First-principles data

Hf3Ti4N7 in R-3m, H substituting for N (site 4 of 4), 4.76% H / r²SCAN-L / N(E) within ~0.4 eV of E$_{F}$: 0.380 states/eV per atom
TaTi$_{3}$V$_{6}$W$_{2}$ in R3m, no. 160 / r²SCAN+SOC (remark: doubtful: it includes the strain energy of another functional's geometry) / ΔH$_{f}$: 0.00 eV per atom
In$_{3}$AlP$_{2}$As$_{2}$ in Amm2, no. 38, Sn-on-In substitution (SnIn) (site 2 of 2), 1 in every 12 substituted / vdW-DF3-opt2 (remark: doubtful: it includes the strain energy of another functional's geometry) / substitution energy: 0.84 eV
KNaIn2I4 in P2/m / B3PW91 / theoretical max. energy gap near E$_{F}$: 3.391 eV / theoretical E$_{gap}$ (HOMO-LUMO): 3.391 eV
HfZrSn in P-62m, (10-10) surface, 20.0 Å film / DFT (r2SCAN) / specific surface energy: 1.91 J/m^2
AlB2-type zirconium boride in P6/mmm, no. 191 / MS1 / N(E) within ~0.4 eV of E$_{F}$: 0.102 states/eV per atom
Ta2Cr2O11 in R-3m, sheet, 1 layer / HSE06+D3 / effective mass of electrons: 0.72 m₀
dimanganese nitride in P$\bar{3}$1m, no. 162, O-on-N substitution (ON) (site 1 of 2), 1 in every 9 substituted / DFT (r2SCAN) / substitution energy: -0.69 eV
SrCuZnGe$_{2}$, (100)-oriented film, ca. 9 Å thick, in the ordered crystal's own setting / hybrid DFT (HSE06) / N(E) within ~0.2 eV of E$_{F}$: 0.348 states/eV per atom
BaCuBiAs in P4/nmm, no. 129 / DFT (PBEsol) / theoretical bandgap: 0.00 eV
FeIr$_{4}$Co$_{3}$ in I4/mmm, no. 139, neutral Fe-on-Ir antisite defect (FeIr), 32-atom supercell / DFT (r2SCAN) / N(E) within ~0.4 eV of E$_{F}$: 1.114 states/eV per atom / spin polarization ratio near the Fermi energy: -13.16 % / maximum local spin moment: 3.166 Bohr magnetons
Nb$_{2}$WMo$_{8}$ in C2/m, no. 12 / rev-vdW-DF2 / N(E) within ~0.4 eV of E$_{F}$: 0.546 states/eV per atom